Relaxed structures from a DFT study of Ti on Ga's site at the As core of the 30° Shockley partial in GaAs (F-43m)

They can include metastable forms and reference structures, such as a clean host or a free molecule. Learned potentials proposed many of the starting structures, and made any amorphous part.

The defect in the dipole's cell (As288Ga287Ti, charge +1), relaxed in r2SCAN:
576
Lattice="21.4436 -19.6645 0.9696 20.3312 19.6645 -0.8532 0 0 16.0337" pbc="T T T"
As 12.497 9.405 -0.37
Ga 28.725 10.222 -0.287
As 17.204 6.131 -0.175
As 24.155 6.122 -0.151
Ga 26.462 6.935 -0.205
As 19.493 9.395 -0.162
As 26.429 9.387 -0.209
Ga 14.833 10.217 -0.231
Ga 21.812 10.208 -0.158
As 14.856 12.675 -0.208
Ga 24.118 13.477 -0.151
As 21.919 2.85 -0.068
Ga 17.312 3.684 -0.1
Ga 24.226 3.67 -0.097
Ga 19.53 6.944 -0.149
As 21.807 12.662 -0.123
Ga 17.189 13.488 -0.132
As 24.139 15.932 -0.076
Ga 22.033 0.397 0.049
As 17.252 15.942 -0.047
Ga 19.583 16.777 -0.02
Ga 15.24 0.363 0.088
As 17.564 -3.69 0.22
Ga 26.861 -2.857 0.237
As 12.977 -0.459 0.154
Ga 12.99 -2.927 0.295
As 31.643 -3.586 0.393
Ga 10.731 -6.31 0.471
Ga 31.62 -6.066 0.493
As 10.758 -3.898 0.479
As 8.393 -7.008 0.596
Ga 6.101 -2.902 0.72
Ga 33.999 -2.807 0.86
As 6.144 -0.426 0.856
Ga 3.904 0.443 0.963
As 41.225 -0.424 1.098
Ga 38.935 0.411 1.159
As 4.22 2.886 1.2
As 34.162 -0.366 1.278
Ga 6.578 3.693 1.268
As 6.633 6.148 1.363
Ga 34.489 3.745 1.505
As 34.526 6.187 1.536
Ga 8.975 6.935 1.553
Ga 11.325 10.252 1.614
As 11.425 2.805 1.677
As 32.19 2.993 1.675
As 13.695 6.132 1.718
Ga 29.911 6.993 1.671
As 29.892 9.433 1.694
As 9.583 -0.622 1.769
Ga 13.735 3.678 1.812
As 27.624 6.133 1.79
Ga 16.024 6.952 1.811
As 16.004 9.404 1.785
As 22.964 9.389 1.843
Ga 18.331 10.216 1.84
Ga 25.275 10.201 1.804
As 25.264 12.652 1.835
As 18.45 2.852 1.929
As 25.384 2.855 1.912
Ga 20.763 3.674 1.926
Ga 27.683 3.677 1.85
As 20.686 6.124 1.865
Ga 23 6.938 1.854
As 18.342 12.67 1.874
Ga 20.662 13.488 1.893
As 30.043 -0.409 1.955
Ga 25.523 0.402 2.011
As 20.711 15.943 1.976
Ga 23.026 16.774 1.957
As 16.295 -0.431 2.146
As 23.221 -0.421 2.052
Ga 11.765 0.391 2.084
Ga 18.59 0.401 2.08
As 18.73 -16.79 2.208
Ga 21.039 -15.957 2.175
As 21.044 -3.686 2.196
Ga 16.414 -2.886 2.229
Ga 23.357 -2.872 2.195
As 21.103 -13.502 2.251
Ga 16.497 -12.671 2.312
Ga 23.421 -12.682 2.26
As 16.501 -10.221 2.336
As 23.446 -10.226 2.289
Ga 18.809 -9.407 2.292
Ga 25.769 -9.411 2.331
As 18.789 -6.954 2.278
As 25.765 -6.955 2.306
Ga 21.1 -6.14 2.26
As 14.118 -3.709 2.314
As 28.051 -3.678 2.284
Ga 30.372 -2.821 2.319
Ga 14.156 -6.165 2.356
Ga 28.089 -6.132 2.376
Ga 9.556 -3.013 2.41
Ga 32.17 0.653 2.376
As 30.446 -10.256 2.478
Ga 11.877 -9.445 2.467
As 11.862 -7.001 2.497
As 32.794 -6.937 2.53
Ga 7.235 -6.203 2.615
As 7.251 -3.757 2.669
Ga 7.492 0.415 2.746
Ga 35.136 -6.149 2.756
As 35.191 -3.693 2.841
Ga 37.547 -2.89 2.936
As 2.835 -0.425 2.972
Ga 0.549 0.42 3.033
As 37.79 -0.437 3.145
Ga 35.508 0.365 3.243
As 7.793 2.829 3.256
As 35.616 2.854 3.459
Ga 10.161 3.592 3.601
As 10.16 6.075 3.587
Ga 33.379 6.986 3.561
As 12.495 9.408 3.644
Ga 31.085 3.845 3.69
As 31.051 6.26 3.679
Ga 12.486 6.936 3.694
Ga 28.738 10.221 3.718
As 28.842 2.859 3.842
As 17.193 6.128 3.828
Ga 26.469 6.947 3.8
As 19.493 9.395 3.845
As 26.434 9.398 3.798
Ga 14.827 10.225 3.776
As 14.848 12.684 3.805
As 14.93 2.852 3.85
As 21.922 2.853 3.941
Ga 17.257 3.677 3.901
Ga 24.226 3.671 3.911
As 24.162 6.124 3.856
Ga 19.518 6.942 3.86
Ga 21.812 10.211 3.851
As 21.818 12.667 3.884
Ga 17.181 13.49 3.881
Ga 24.132 13.486 3.856
As 24.181 15.946 3.929
Ga 22.067 0.402 4.048
Ga 28.914 0.379 3.98
As 17.235 15.944 3.973
Ga 19.563 16.775 3.994
As 19.772 -0.419 4.076
As 26.628 -0.422 4.059
Ga 15.054 0.405 4.103
As 22.184 -16.783 4.171
Ga 17.577 -15.965 4.23
Ga 24.511 -15.95 4.181
As 17.581 -3.694 4.231
As 24.53 -3.691 4.222
Ga 19.882 -2.872 4.192
As 12.732 -0.439 4.205
As 17.638 -13.506 4.299
As 24.581 -13.496 4.265
Ga 19.946 -12.683 4.264
Ga 26.91 -12.68 4.328
As 19.963 -10.226 4.294
As 26.947 -10.22 4.347
Ga 22.278 -9.41 4.29
As 15.328 -6.966 4.345
As 22.263 -6.955 4.273
Ga 17.631 -6.147 4.286
Ga 24.583 -6.144 4.295
Ga 12.939 -2.89 4.305
Ga 26.848 -2.866 4.253
As 13.049 -10.242 4.438
Ga 15.349 -9.416 4.353
As 29.297 -6.931 4.405
As 31.66 -3.584 4.396
Ga 29.28 -9.402 4.455
Ga 10.671 -6.146 4.488
Ga 31.628 -6.066 4.496
As 10.637 -3.664 4.502
As 8.384 -6.995 4.604
Ga 6.169 -2.903 4.721
As 6.415 -0.439 4.815
Ga 34.041 -2.845 4.852
Ga 4.088 0.417 4.936
Ga 32.257 0.648 4.86
As 41.154 -0.425 5.126
Ga 38.865 0.414 5.201
As 4.245 2.874 5.199
As 34.381 -0.433 5.273
Ga 6.588 3.682 5.254
As 6.642 6.142 5.359
Ga 34.511 3.751 5.484
As 34.535 6.191 5.544
Ga 8.978 6.938 5.548
As 32.229 2.973 5.638
Ga 11.323 10.263 5.617
As 11.379 2.785 5.704
As 13.676 6.119 5.727
Ga 29.905 7.003 5.71
As 29.89 9.44 5.714
Ga 13.71 3.658 5.812
Ga 27.673 3.681 5.829
As 27.619 6.137 5.799
Ga 16.01 6.942 5.812
As 15.999 9.398 5.789
Ga 18.328 10.211 5.845
Ga 25.272 10.196 5.813
As 25.258 12.646 5.849
As 30.245 -0.353 5.948
As 18.437 2.858 5.923
As 25.376 2.854 5.922
Ga 20.751 3.673 5.931
As 20.684 6.124 5.87
Ga 22.999 6.936 5.858
As 22.962 9.387 5.85
As 18.344 12.666 5.878
Ga 20.665 13.487 5.896
Ga 23.033 16.78 5.95
Ga 18.595 0.408 6.049
As 20.718 15.943 5.973
As 16.302 -0.419 6.075
As 23.193 -0.423 6.081
Ga 25.485 0.401 6.05
As 18.715 -16.787 6.22
Ga 21.03 -15.955 6.185
As 21.039 -3.687 6.212
Ga 16.409 -2.874 6.219
Ga 23.351 -2.873 6.208
As 21.099 -13.5 6.26
Ga 16.503 -12.668 6.319
Ga 23.416 -12.675 6.268
As 16.503 -10.218 6.349
As 23.447 -10.22 6.296
Ga 18.81 -9.405 6.305
Ga 25.772 -9.403 6.339
As 18.786 -6.951 6.295
As 25.774 -6.946 6.313
Ga 14.16 -6.166 6.349
Ga 21.098 -6.14 6.273
As 14.118 -3.711 6.29
As 28.075 -3.658 6.288
Ga 30.402 -2.785 6.317
Ga 11.619 0.384 6.274
Ga 11.877 -9.448 6.442
As 11.865 -7.005 6.438
Ga 28.102 -6.118 6.381
As 30.447 -10.253 6.484
As 32.789 -6.929 6.542
Ga 7.228 -6.216 6.633
Ga 9.522 -3.011 6.625
As 7.225 -3.775 6.714
Ga 35.13 -6.144 6.775
As 35.176 -3.687 6.877
As 2.87 -0.417 6.911
Ga 7.347 0.435 6.944
Ga 37.527 -2.877 6.957
Ga 0.58 0.421 6.99
As 37.708 -0.419 7.201
As 9.513 -0.615 7.256
Ga 35.412 0.443 7.333
As 7.748 2.856 7.281
As 35.6 2.9 7.48
Ga 10.13 3.614 7.608
As 10.147 6.09 7.594
Ga 33.372 6.991 7.567
As 12.492 9.416 7.648
Ga 31.087 3.726 7.675
As 31.071 6.179 7.677
Ga 12.477 6.948 7.689
Ga 28.724 10.221 7.73
As 28.815 2.883 7.84
As 17.198 6.138 7.831
Ga 26.461 6.935 7.812
As 26.428 9.386 7.807
Ga 14.83 10.222 7.78
As 14.856 12.679 7.809
Ga 29.002 0.439 7.913
As 14.945 2.856 7.852
As 21.911 2.851 7.949
Ga 17.259 3.69 7.901
Ga 24.22 3.67 7.921
As 24.153 6.121 7.865
Ga 19.521 6.946 7.865
As 19.491 9.397 7.853
Ga 21.809 10.209 7.859
As 21.807 12.662 7.894
Ga 17.189 13.49 7.884
Ga 24.117 13.477 7.866
As 24.137 15.931 7.94
As 26.701 -0.411 8.035
As 17.253 15.944 7.97
Ga 19.584 16.778 7.997
As 19.721 -0.415 8.09
Ga 15.208 0.416 8.081
Ga 22.026 0.399 8.068
As 22.189 -16.784 8.17
Ga 17.579 -15.96 8.246
Ga 24.514 -15.952 8.177
As 17.557 -3.678 8.24
As 24.541 -3.684 8.228
Ga 19.865 -2.867 8.201
As 12.966 -0.457 8.161
As 17.638 -13.502 8.31
As 24.582 -13.498 8.264
Ga 19.947 -12.683 8.274
Ga 26.912 -12.688 8.325
As 19.968 -10.226 8.302
Ga 22.282 -9.409 8.299
As 22.271 -6.954 8.281
Ga 17.616 -6.137 8.297
Ga 24.591 -6.139 8.302
Ga 12.985 -2.921 8.308
Ga 26.862 -2.858 8.253
As 13.028 -10.222 8.447
As 26.947 -10.226 8.353
Ga 15.337 -9.414 8.362
As 15.312 -6.96 8.355
As 29.292 -6.932 8.414
As 31.643 -3.584 8.41
Ga 29.276 -9.403 8.458
Ga 10.729 -6.309 8.487
Ga 31.621 -6.063 8.507
As 10.756 -3.898 8.494
As 8.392 -7.009 8.612
Ga 6.099 -2.903 8.735
Ga 34 -2.807 8.876
As 6.137 -0.428 8.871
Ga 3.898 0.443 8.98
As 41.226 -0.424 9.115
Ga 38.935 0.411 9.176
As 4.21 2.886 9.215
As 34.163 -0.366 9.295
Ga 6.562 3.695 9.268
As 6.626 6.15 9.377
Ga 34.49 3.745 9.522
As 34.527 6.187 9.552
Ga 8.964 6.945 9.552
Ga 11.319 10.264 9.621
As 11.412 2.808 9.68
As 32.191 2.993 9.691
As 13.687 6.15 9.721
Ga 29.911 6.993 9.688
As 29.892 9.433 9.711
As 9.578 -0.623 9.781
Ga 13.709 3.702 9.783
As 27.624 6.133 9.807
Ga 16.021 6.956 9.814
As 16.003 9.408 9.798
Ga 25.274 10.201 9.82
As 18.431 2.857 9.928
As 25.384 2.854 9.927
Ga 20.75 3.675 9.942
Ga 27.682 3.676 9.866
As 20.683 6.125 9.877
Ga 22.999 6.937 9.87
As 22.964 9.389 9.859
Ga 18.331 10.218 9.853
As 18.342 12.671 9.891
As 25.264 12.652 9.851
Ga 20.663 13.489 9.909
As 30.044 -0.409 9.971
Ga 25.523 0.402 10.027
As 20.711 15.943 9.993
Ga 23.026 16.774 9.974
As 16.271 -0.4 10.148
As 23.221 -0.421 10.067
Ga 11.758 0.395 10.089
Ga 18.577 0.408 10.097
As 18.73 -16.79 10.225
Ga 21.04 -15.958 10.191
As 21.044 -3.686 10.21
Ga 16.404 -2.864 10.248
Ga 23.357 -2.872 10.211
As 21.104 -13.503 10.267
Ga 16.498 -12.671 10.329
Ga 23.421 -12.683 10.276
As 23.447 -10.227 10.305
Ga 18.809 -9.407 10.308
Ga 25.769 -9.411 10.346
As 18.789 -6.953 10.294
As 25.766 -6.956 10.322
Ga 21.101 -6.14 10.276
As 14.115 -3.705 10.327
As 28.052 -3.678 10.301
Ga 30.373 -2.821 10.336
As 16.502 -10.221 10.353
Ga 14.156 -6.163 10.372
Ga 28.09 -6.132 10.392
Ga 9.554 -3.014 10.424
Ga 32.171 0.653 10.393
As 30.442 -10.248 10.493
Ga 11.877 -9.445 10.484
As 11.862 -7 10.513
As 32.792 -6.928 10.549
Ga 7.235 -6.203 10.631
As 7.25 -3.757 10.685
Ga 35.136 -6.148 10.772
Ga 7.488 0.408 10.757
As 35.191 -3.692 10.859
Ga 37.547 -2.89 10.953
As 2.833 -0.425 10.991
Ga 0.548 0.42 11.052
As 37.791 -0.437 11.162
Ga 35.508 0.365 11.26
As 7.766 2.828 11.263
As 35.617 2.854 11.476
Ga 10.114 3.611 11.562
As 10.144 6.088 11.594
Ga 33.38 6.986 11.577
Ga 31.085 3.845 11.706
As 31.051 6.26 11.696
Ga 12.463 6.958 11.672
As 12.489 9.422 11.659
Ga 28.739 10.221 11.735
As 17.197 6.134 11.836
Ga 26.469 6.947 11.817
As 26.434 9.398 11.814
Ga 14.828 10.223 11.789
As 14.847 12.683 11.822
As 14.911 2.89 11.876
As 28.842 2.859 11.858
Ga 17.286 3.687 11.921
Ga 24.226 3.671 11.926
As 24.163 6.124 11.871
Ga 19.527 6.945 11.875
As 19.494 9.397 11.86
Ga 21.814 10.212 11.868
As 21.819 12.668 11.901
Ga 17.181 13.489 11.897
Ga 24.133 13.487 11.873
As 24.183 15.946 11.946
Ga 28.915 0.379 11.997
As 21.922 2.852 11.952
As 17.235 15.944 11.991
Ga 19.563 16.775 12.011
As 19.772 -0.42 12.085
As 26.628 -0.423 12.075
Ga 15.048 0.399 12.136
Ga 22.067 0.401 12.062
As 22.182 -16.783 12.189
Ga 17.577 -15.965 12.247
Ga 24.508 -15.95 12.199
As 17.579 -3.691 12.24
As 24.531 -3.692 12.238
Ga 19.882 -2.873 12.206
As 12.726 -0.441 12.214
As 17.638 -13.506 12.315
As 24.579 -13.496 12.283
Ga 19.947 -12.684 12.28
Ga 26.907 -12.679 12.343
As 19.964 -10.227 12.309
Ga 22.279 -9.411 12.306
As 22.264 -6.956 12.289
Ga 17.63 -6.146 12.3
Ga 24.584 -6.144 12.312
Ga 12.94 -2.896 12.322
Ga 26.849 -2.866 12.27
As 26.946 -10.22 12.365
Ga 15.349 -9.416 12.369
As 15.327 -6.966 12.36
As 29.296 -6.93 12.423
As 31.66 -3.583 12.415
As 13.05 -10.242 12.455
Ga 29.277 -9.4 12.471
Ga 10.672 -6.148 12.505
Ga 31.626 -6.064 12.515
As 10.636 -3.665 12.516
As 8.384 -6.994 12.62
Ga 6.17 -2.904 12.738
As 6.417 -0.438 12.832
Ga 34.041 -2.845 12.87
Ga 32.257 0.648 12.876
Ga 4.088 0.416 12.953
As 41.153 -0.425 13.145
Ga 38.865 0.414 13.219
As 4.245 2.874 13.218
As 34.381 -0.433 13.291
Ga 6.586 3.685 13.273
As 6.639 6.144 13.377
Ga 34.511 3.75 13.501
As 34.535 6.191 13.561
Ga 8.972 6.94 13.566
Ga 11.32 10.261 13.638
As 11.349 2.788 13.675
As 32.229 2.973 13.655
As 13.676 6.11 13.714
Ga 29.905 7.003 13.726
As 29.89 9.44 13.731
Ga 27.674 3.682 13.845
As 27.619 6.137 13.815
Ga 16.043 6.943 13.833
As 15.997 9.397 13.807
Ga 25.275 10.197 13.83
As 18.452 2.851 13.939
As 25.378 2.854 13.937
Ti 13.696 3.632 13.889
Ga 20.766 3.673 13.946
As 20.688 6.124 13.886
Ga 23.003 6.937 13.875
As 22.964 9.388 13.867
Ga 18.333 10.208 13.863
As 25.26 12.648 13.866
As 18.343 12.663 13.895
Ga 20.665 13.485 13.913
As 30.244 -0.352 13.965
As 20.717 15.941 13.99
Ga 23.033 16.78 13.967
As 16.314 -0.427 14.093
As 23.195 -0.424 14.095
Ga 18.607 0.4 14.065
Ga 25.486 0.401 14.066
As 18.715 -16.788 14.238
Ga 21.03 -15.955 14.204
As 21.041 -3.689 14.225
Ga 16.413 -2.886 14.235
Ga 23.353 -2.874 14.223
As 21.099 -13.5 14.278
Ga 16.503 -12.669 14.335
Ga 23.416 -12.675 14.287
As 23.447 -10.22 14.314
Ga 18.81 -9.407 14.32
As 18.787 -6.954 14.307
As 25.773 -6.946 14.331
Ga 21.099 -6.142 14.288
As 14.12 -3.713 14.307
As 28.075 -3.658 14.305
Ga 30.401 -2.784 14.335
Ga 11.633 0.366 14.296
As 16.503 -10.219 14.366
Ga 25.772 -9.404 14.358
Ga 14.161 -6.168 14.366
Ga 28.101 -6.118 14.4
As 30.445 -10.253 14.502
Ga 11.877 -9.448 14.459
As 11.865 -7.006 14.455
As 32.789 -6.931 14.561
Ga 9.529 -3.014 14.641
Ga 7.231 -6.214 14.65
As 7.228 -3.771 14.732
Ga 35.13 -6.146 14.793
As 35.175 -3.689 14.895
As 2.872 -0.417 14.929
Ga 37.527 -2.878 14.974
Ga 0.581 0.421 15.008
Ga 7.352 0.435 14.959
As 37.707 -0.419 15.218
As 9.521 -0.614 15.276
As 7.753 2.855 15.298
Ga 35.411 0.443 15.351
As 35.6 2.9 15.497
Ga 10.134 3.607 15.649
As 10.148 6.085 15.611
Ga 33.372 6.991 15.584
Ga 31.087 3.726 15.692
As 31.07 6.179 15.694
Ga 12.478 6.934 15.731
Ga 29.002 0.439 15.93
As 14.986 2.819 15.884
As 28.814 2.883 15.857
As 19.73 -0.419 16.106
As 26.701 -0.41 16.051
As 22.191 -16.783 16.188
Ga 24.517 -15.952 16.197
As 24.541 -3.684 16.245
Ga 19.869 -2.872 16.217
Ga 17.578 -15.96 16.263
As 17.637 -13.502 16.327
As 24.583 -13.498 16.283
Ga 19.946 -12.682 16.292
Ga 26.914 -12.69 16.348
As 19.967 -10.226 16.319
Ga 22.281 -9.408 16.316
As 22.27 -6.953 16.298
Ga 17.619 -6.146 16.311
Ga 24.59 -6.138 16.319
As 26.947 -10.227 16.372
Ga 15.337 -9.416 16.378
As 15.312 -6.962 16.372
As 29.292 -6.934 16.433
As 13.028 -10.223 16.464
Ga 29.277 -9.405 16.481
